Simulation summary

Calculations on Nb2VW (Fm-3m, cubic) with PET-OMat-S (machine-learned potential) yield a formation energy from the elements of 0.0 eV atom⁻¹.
With optPBE-vdW, we obtain for Ti3PdNi3P4 (Pm) (remark: doubtful: it includes the strain energy of another functional's geometry) a formation energy from the elements of -0.9 eV atom⁻¹.
With PET-OMAD-S (machine-learned potential), we obtain for Be2Mg4TeSe2S3 (Cm, monoclinic) a formation energy from the elements of -1.0 eV atom⁻¹.
Calculations on IrAsTe (P213, cubic) with r2SCAN+rVV10 yield a formation energy from the elements of -0.5 eV atom⁻¹.
With HSE, we obtain for Cu2Al2Se3Te (C2, monoclinic) a formation energy from the elements of -0.7 eV atom⁻¹.
Calculations on Sc4ZrN5 (Immm, orthorhombic) with GGA-PBEsol yield a formation energy from the elements of -2.1 eV atom⁻¹.
With r²SCAN, we obtain for BaMo3Se3 (P63/m, hexagonal) a formation energy from the elements of -1.0 eV atom⁻¹.
With HSE, we obtain for MgCo5Ga4 (P4/mmm) (remark: doubtful: it includes the strain energy of another functional's geometry) a formation energy from the elements of 0.0 eV atom⁻¹.
Calculations on KBiSe2 (R3m, rhombohedral) with r²SCAN yield a formation energy from the elements of -0.9 eV atom⁻¹.
With SevenNet-l3i5 (machine-learned potential), we obtain for YMoN3 (Pmc21) a formation energy from the elements of -0.9 eV atom⁻¹.
With GGA-PBEsol, we obtain for La3ScO6 (R3, rhombohedral) a formation energy from the elements of -3.5 eV atom⁻¹.
With GGA-PBEsol, we obtain for Ti4GaC2Se (P-6m2, hexagonal) a formation energy from the elements of -1.0 eV atom⁻¹.
With SG4, we obtain for Sc3RuGa2Al2Zn (Amm2, orthorhombic) a formation energy from the elements of -0.6 eV atom⁻¹.
With PET-OMat-S (machine-learned potential), we obtain for Ga6Al2P4Sb3As (Cm, monoclinic) a formation energy from the elements of -0.3 eV atom⁻¹.
With MS-PBEl, we obtain for Cs2Li2SiO4 (P-1, triclinic) (remark: doubtful: it includes the strain energy of another functional's geometry) a formation energy from the elements of -2.1 eV atom⁻¹.
With SevenNet-0 (machine-learned potential), we obtain for RuNiCuAl2 (I4mm) a formation energy from the elements of -0.6 eV atom⁻¹.
With HSE, we obtain for CaPt4Ge2 (P42/mnm, tetragonal) (remark: doubtful: it includes the strain energy of another functional's geometry) a formation energy from the elements of -0.8 eV atom⁻¹.
Calculations on nitinol (TiNi) (Cmcm, orthorhombic) with r2SCAN+rVV10 yield a formation energy from the elements of -0.4 eV atom⁻¹. As measured, TiNi (CsCl type, Pm-3m) has a formation enthalpy of -15.9 kcal/mol (298 K).
With SCAN+rVV10, we obtain for PbMgAsO4Cl (C2/c, monoclinic) (remark: doubtful: it includes the strain energy of another functional's geometry) a formation energy from the elements of -1.7 eV atom⁻¹.
Calculations on a sheet of Zr3Ti2S10 (C2/m) (1 layer) with DFT-LDA (remark: doubtful: it includes the strain energy of another functional's geometry) yield a formation energy from the elements of -1.6 eV atom⁻¹.
With HSE, we obtain for Cs2Rb2OBr2 (I4/mmm, tetragonal) a formation energy from the elements of -1.5 eV atom⁻¹.
With r²SCAN, we obtain for Bi3SbW2O12 (Cm) (remark: doubtful: it includes the strain energy of another functional's geometry) a formation energy from the elements of -1.8 eV atom⁻¹.
Calculations on RuOsTe4 (P2/m, monoclinic) with SG4 (remark: doubtful: it includes the strain energy of another functional's geometry) yield a formation energy from the elements of -0.2 eV atom⁻¹.
Calculations on MgZnCd2O4 (Pmmm) with DFT-LDA (remark: doubtful: it includes the strain energy of another functional's geometry) yield a formation energy from the elements of -1.6 eV atom⁻¹.